{"compound": "the gas-phase dissociation MgCp2(OH2)⁺ → MgCp2 + H2O⁺", "method": "ωB97M-V//ωB97X-D3(BJ)", "remark": "not checked against measurements", "energy change on dissociation at 0 K [eV]": 5.45}
{"compound": "the gas-phase dissociation TeH(hmds)⁺ → Te(hmds) + H⁺", "system": "hmds: bis(trimethylsilyl)amido", "method": "ωB97M-V//ωB97X-D3(BJ)", "remark": "not checked against measurements", "energy change on dissociation at 0 K [eV]": 8.72}
{"compound": "gas-phase dissociation Co(vtms)(CO)(NO)⁻ → Co(vtms)(CO) + NO⁻", "system": "vtms: vinyltrimethylsilane", "method": "ωB97M-V//ωB97X-D3(BJ)", "remark": "not checked against measurements; the double hybrid and the other functionals disagree; spin-contaminated", "energy change on dissociation at 0 K [eV]": 2.62}
{"compound": "gas-phase dissociation SbMe2(NiPr2)⁻ → SbMe(NiPr2)⁻ + CH3", "method": "ωB97M-V//ωB97X-D3(BJ)", "remark": "not checked against measurements; the ion is at best metastable", "energy change on dissociation at 0 K [eV]": 0.84}
{"compound": "gas-phase dissociation YCp2Br⁻ → YCpBr⁻ + Cp", "method": "ωB97M-V//ωB97X-D3(BJ)", "remark": "not checked against measurements", "energy change on dissociation at 0 K [eV]": 4.25}
{"compound": "the gas-phase dissociation Cr(CO)4(N2)⁺ → Cr(CO)4⁺ + N2", "method": "ωB97M-V//ωB97X-D3(BJ)", "remark": "not checked against measurements; far from the other functionals; the double hybrid and the other functionals disagree; a ground state's spin is unsure", "energy change on dissociation at 0 K [eV]": 0.13}
{"compound": "gas-phase dissociation Hf(SiCl3)(NMe2)3⁺ (rearranged) → Hf(SiCl3)(NMe2)2⁺ (rearranged) + NMe2", "method": "ωB97M-V//ωB97X-D3(BJ)", "remark": "not checked against measurements", "energy change on dissociation at 0 K [eV]": 2.11}
{"compound": "the gas-phase dissociation Mo(NMe2)4⁺ → Mo(NMe2)3 + NMe2⁺ (rearranged)", "method": "ωB97M-V//ωB97X-D3(BJ)", "remark": "not checked against measurements", "energy change on dissociation at 0 K [eV]": 3.37}
{"compound": "gas-phase dissociation BMe(NMe2)⁺ → BMe + NMe2⁺ (rearranged)", "method": "ωB97M-V//ωB97X-D3(BJ)", "remark": "not checked against measurements", "energy change on dissociation at 0 K [eV]": 4.24}
{"compound": "the gas-phase dissociation Hf(NHMe)(NMe2)3⁺ → Hf(NMe2)3 + NHMe⁺ (rearranged)", "method": "ωB97M-V//ωB97X-D3(BJ)", "remark": "not checked against measurements", "energy change on dissociation at 0 K [eV]": 3.35}
{"compound": "the gas-phase dissociation SbMe2(NHtBu)⁺ → SbMe(NHtBu)⁺ + CH3", "method": "ωB97M-V//ωB97X-D3(BJ)", "remark": "not checked against measurements", "energy change on dissociation at 0 K [eV]": 1.40}
{"compound": "the gas-phase dissociation Sc(OH)(OEt)2⁻ → Sc(OEt)2⁻ + OH", "method": "ωB97M-V//ωB97X-D3(BJ)", "remark": "not checked against measurements", "energy change on dissociation at 0 K [eV]": 4.90}
{"compound": "gas-phase dissociation TeMe(OSiMe3)⁻ → TeMe⁻ + OSiMe3", "method": "ωB97M-V//ωB97X-D3(BJ)", "remark": "not checked against measurements", "energy change on dissociation at 0 K [eV]": 1.96}
{"compound": "the gas-phase dissociation MoCl5(OSiMe3)⁺ → MoCl4(OSiMe3) + Cl⁺", "method": "ωB97M-V//ωB97X-D3(BJ)", "remark": "not checked against measurements; far from the other functionals; the ion is at best metastable", "energy change on dissociation at 0 K [eV]": 4.74}
{"compound": "gas-phase dissociation La(NMe2)2(OH)⁻ → La(NMe2)2⁻ + OH", "method": "ωB97M-V//ωB97X-D3(BJ)", "remark": "not checked against measurements", "energy change on dissociation at 0 K [eV]": 4.93}
{"compound": "the gas-phase dissociation Zr(NMe2)3(SMe)⁻ → Zr(NMe2)3 + SMe⁻", "method": "ωB97M-V//ωB97X-D3(BJ)", "remark": "not checked against measurements", "energy change on dissociation at 0 K [eV]": 2.08}
{"compound": "gas-phase dissociation MoO2Cl(NMe2)⁺ → MoO2Cl + NMe2⁺ (rearranged)", "method": "ωB97M-V//ωB97X-D3(BJ)", "remark": "not checked against measurements", "energy change on dissociation at 0 K [eV]": 0.22}
{"compound": "gas-phase dissociation Hf(OMe)3(SMe)⁺ → Hf(OMe)3 + SMe⁺ (rearranged)", "method": "ωB97M-V//ωB97X-D3(BJ)", "remark": "not checked against measurements", "energy change on dissociation at 0 K [eV]": 3.75}
{"compound": "the gas-phase dissociation SiCl3(hmds)⁺ → SiCl3⁺ + hmds", "system": "hmds: bis(trimethylsilyl)amido", "method": "ωB97M-V//ωB97X-D3(BJ)", "remark": "not checked against measurements", "energy change on dissociation at 0 K [eV]": 3.89}
{"compound": "the gas-phase dissociation BMe3(PMe3)⁺ → BMe3⁺ + PMe3", "method": "ωB97M-V//ωB97X-D3(BJ)", "remark": "not checked against measurements", "energy change on dissociation at 0 K [eV]": 2.32}
{"compound": "the gas-phase dissociation WOCl4(thf)⁻ → WCl4(thf)⁻ + O", "system": "thf: tetrahydrofuran", "method": "ωB97M-V//ωB97X-D3(BJ)", "remark": "not checked against measurements; far from the other functionals", "energy change on dissociation at 0 K [eV]": 7.08}
{"compound": "gas-phase dissociation VHEt3⁻ → VHEt2 + C2H5⁻", "method": "ωB97M-V//ωB97X-D3(BJ)", "remark": "not checked against measurements", "energy change on dissociation at 0 K [eV]": 3.71}
{"compound": "the gas-phase dissociation S(OtBu)2⁺ → S(OtBu)⁺ (as loosely held pieces) + OtBu", "method": "ωB97M-V//ωB97X-D3(BJ)", "remark": "not checked against measurements", "energy change on dissociation at 0 K [eV]": 3.20}
{"compound": "the gas-phase dissociation S(OH)(OtBu)⁻ (rearranged) → S(OH)⁻ + OtBu", "method": "ωB97M-V//ωB97X-D3(BJ)", "remark": "not checked against measurements", "energy change on dissociation at 0 K [eV]": 2.48}
{"compound": "the gas-phase dissociation CoCp(CO)(thf)⁺ → CoCp(CO) + THF⁺", "system": "thf: tetrahydrofuran", "method": "ωB97M-V//ωB97X-D3(BJ)", "remark": "not checked against measurements", "energy change on dissociation at 0 K [eV]": 3.95}
{"compound": "the gas-phase dissociation PMe2(OiPr)⁺ → PMe2 + OiPr⁺ (rearranged)", "method": "ωB97M-V//ωB97X-D3(BJ)", "remark": "not checked against measurements", "energy change on dissociation at 0 K [eV]": 1.69}
{"compound": "the gas-phase dissociation Pt(MeCp)Me2(NH2)⁻ (rearranged) → Pt(MeCp)Me2 + NH2⁻", "method": "ωB97M-V//ωB97X-D3(BJ)", "remark": "not checked against measurements", "energy change on dissociation at 0 K [eV]": 2.39}
{"compound": "gas-phase dissociation CoCp(chd)⁻ → Co(chd) + Cp⁻", "system": "chd: 1,3-cyclohexadiene", "method": "ωB97M-V//ωB97X-D3(BJ)", "remark": "not checked against measurements; the double hybrid and the other functionals disagree; spin-contaminated; a ground state's spin is unsure", "energy change on dissociation at 0 K [eV]": 2.52}
{"compound": "gas-phase dissociation NbF5(NHMe2)⁺ (in loosely held pieces) → NbF5⁺ + HNMe2", "method": "ωB97M-V//ωB97X-D3(BJ)", "remark": "not checked against measurements", "energy change on dissociation at 0 K [eV]": 5.50}
{"compound": "gas-phase dissociation Pd(NH2)(hfac)⁺ → Pd(hfac) + NH2⁺", "system": "hfac: hexafluoroacetylacetonato", "method": "ωB97M-V//ωB97X-D3(BJ)", "remark": "not checked against measurements", "energy change on dissociation at 0 K [eV]": 4.63}
{"compound": "gas-phase dissociation Y(NMe2)3⁺ → Y(NMe2)2⁺ + NMe2", "method": "ωB97M-V//ωB97X-D3(BJ)", "remark": "not checked against measurements", "energy change on dissociation at 0 K [eV]": 1.83}
{"compound": "gas-phase dissociation Y(OEt)3⁺ → Y(OEt)2 + OEt⁺ (rearranged)", "method": "ωB97M-V//ωB97X-D3(BJ)", "remark": "not checked against measurements", "energy change on dissociation at 0 K [eV]": 2.50}